Calculations on ordered GaAs0.8Sb0.2 [I-4] with PBEsol (remark: without LO-TO splitting) yield an ω_max(Γ) of 258 cm⁻¹.

With PET-OMat-S (machine-learned potential), we obtain for Ni2GeO4 [Fd-3m] (+2% biaxial strain in the (001) plane) (remark: without LO-TO splitting) an ω_max(Γ) of 686 cm⁻¹.

With r2SCAN, we obtain for Cu4AlGaS6 [Cm] (biaxial ε_∥ = +2.4%, (001) plane) (remark: without LO-TO splitting) an ω_max(Γ) of 425 cm⁻¹.

With PET-MAD-S 1.6 (machine-learned potential), we obtain for Sr2F2ClBr [P4mm] (remark: without LO-TO splitting) an ω_max(Γ) of 306 cm⁻¹.

With r2SCAN, we obtain for Ge5SSe3Te [R3m] (biaxial ε_∥ = -0.5%, (0001) plane) (remark: without LO-TO splitting) an ω_max(Γ) of 258 cm⁻¹.

Calculations on CGe2Si5 [Pmm2] with PBEsol (remark: without LO-TO splitting) yield an ω_max(Γ) of 552 cm⁻¹.

Calculations on In2SnS [I-42d] (biaxial ε_∥ = -1.5%, (001) plane) with r2SCAN (remark: without LO-TO splitting) yield an ω_max(Γ) of 229 cm⁻¹.

Calculations on Ga2PbBr6 [R3] (-4.5% biaxial strain in the (0001) plane, other dimensions held) with r2SCAN+D3(BJ) (remark: without LO-TO splitting) yield an ω_max(Γ) of 316 cm⁻¹.

With r2SCAN, we obtain for K2LiYI6 [Fm-3m] (remark: without LO-TO splitting) an ω_max(Γ) of 198 cm⁻¹.

With PBEsol, we obtain for Ag2TlGaSSe3 [P1] (remark: without LO-TO splitting) an ω_max(Γ) of 314 cm⁻¹.

With HSE06, we obtain for MnPd2Pb [Fm-3m] (biaxial ε_∥ = +2.4%, (001) plane) (remark: without LO-TO splitting) an ω_max(Γ) of 162 cm⁻¹.

Calculations on RbSbTe2 [R3m] with PET-MAD-S 1.6 (machine-learned potential) (remark: without LO-TO splitting) yield an ω_max(Γ) of 145 cm⁻¹.

With r2SCAN, we obtain for AgAlS2 [P6_3/mmc] (remark: without LO-TO splitting) an ω_max(Γ) of 494 cm⁻¹.

With MACE-MPA-0 (machine-learned potential), we obtain for SrSn5 [P6/mmm] (remark: without LO-TO splitting) an ω_max(Γ) of 129 cm⁻¹.

Calculations on Ca2Pd3Ag [R-3m] with PBEsol (remark: without LO-TO splitting) yield an ω_max(Γ) of 250 cm⁻¹.

Calculations on KCdBiCl6 [P312] with HSE06 (remark: without LO-TO splitting) yield an ω_max(Γ) of 249 cm⁻¹.

With PET-OMat-S (machine-learned potential), we obtain for W [Pm-3n] (biaxial ε_∥ = -1.5%, (001) plane) (remark: without LO-TO splitting) an ω_max(Γ) of 254 cm⁻¹.

With PBEsol, we obtain for Hf2NbC3 [P-3m1] (uniaxial [0001] strain of -0.8%) (remark: without LO-TO splitting) an ω_max(Γ) of 653 cm⁻¹.

With PBEsol, we obtain for HfBi2 [P4/nmm] (remark: without LO-TO splitting) an ω_max(Γ) of 155 cm⁻¹.

With HSE06, we obtain for Ti3RePd2 [P4/mmm] (remark: without LO-TO splitting) an ω_max(Γ) of 314 cm⁻¹.

With PET-MAD-S 1.6 (machine-learned potential), we obtain for Zr2TiZn [P4/mmm] (remark: doubtful: it relaxed to a cell whose proportions differ from the given one's by over 8%; without LO-TO splitting) an ω_max(Γ) of 198 cm⁻¹.

With PET-MAD-S 1.6 (machine-learned potential), we obtain for Ga4PAsSb2 [I-4] (remark: without LO-TO splitting) an ω_max(Γ) of 330 cm⁻¹.

Calculations on PdAl4Si [P4/mmm] with r2SCAN (remark: doubtful; without LO-TO splitting) yield an ω_max(Γ) of 335 cm⁻¹.

With PET-OMAD-S (machine-learned potential), we obtain for Sc5YN6 [P-3m1] (remark: without LO-TO splitting) an ω_max(Γ) of 649 cm⁻¹.

With r2SCAN, we obtain for Al4PAs2Sb [R3m] (remark: without LO-TO splitting) an ω_max(Γ) of 439 cm⁻¹.

Calculations on InCrO2 [R-3m] (biaxial ε_∥ = +1.5%, (11-20) plane) with HSE06 (remark: without LO-TO splitting) yield an ω_max(Γ) of 609 cm⁻¹.

With r2SCAN, we obtain for PbSnSSe [R3m] (remark: without LO-TO splitting) an ω_max(Γ) of 185 cm⁻¹.

Calculations on Zr4SnPN2 [P-6m2] with MACE-MPA-0 (machine-learned potential) (remark: without LO-TO splitting) yield an ω_max(Γ) of 404 cm⁻¹.

With PBEsol, we obtain for TiMnRhGe [F-43m] (biaxial ε_∥ = +1.6%, (001) plane) (remark: without LO-TO splitting) an ω_max(Γ) of 266 cm⁻¹.

Calculations on Cs2RbAsF6 [Fm-3m] (uniaxial [110] strain of +0.8%) with PET-MAD-S 1.6 (machine-learned potential) (remark: without LO-TO splitting) yield an ω_max(Γ) of 458 cm⁻¹.

Calculations on NbV2In3 [C2/m] with HSE06 (remark: without LO-TO splitting) yield an ω_max(Γ) of 249 cm⁻¹.

With PBEsol, we obtain for Ga4B2As3Sb3 [P3m1] (+1.5% biaxial strain in the (0001) plane) (remark: without LO-TO splitting) an ω_max(Γ) of 623 cm⁻¹.